DFT results

formula, symmetry, system, method, remark, result
beryllium diphosphide(001), C2/c, 11.2 Å slab, r²SCAN, -, average distance from each atom to its closest neighbor 2.138 angstrom; vertical distance between the film's topmost and bottommost nuclei 10.11 angstrom; shortest interatomic distance 2.063 angstrom
Ga2AlPAs2, Imm2, -, r²SCAN, -, mean atomic volume 21.9 Å3/atom
TiSn3NbS10, P3m1, "neutral S vacancy (VS) (site 7 of 10), pure-element reservoirs, 45-atom supercell", MACE-MPA-0 (machine-learned potential), doubtful: it includes the strain energy of another functional's geometry, formation energy 1.53 eV
PtNi3Si4, P21/m, "Si-site Sn (SnSi) (next to 6 Ni and 2 Si), 1 of 16 replaced", mBEEF, -, electronic DOS in a window of about ±0.4 eV centered on the Fermi energy 0.282 states/eV per atom